Computed values

wurtzite MgTe (space group P6$_3$mc) by PBE0 => calculated E$_g$^dir 3.814 eV [observed: band gap = 3.49 eV (β, wurtzite, direct)]
Y2AgGa (space group P4/mmm), at 3 GPa by LAK => cell volume per atom 24 Å³ per atom
Ba$_2$O$_6$SnTi (space group Fm-3m), external pressure of 3 GPa by DFT-r2SCAN => cell volume per atom 13 Å³ per atom
AgCo$_2$Ni (space group Pmm2) by optB88-vdW (remark: doubtful: it includes the strain energy of another functional's geometry) => heat of formation 0.4 eV atom⁻¹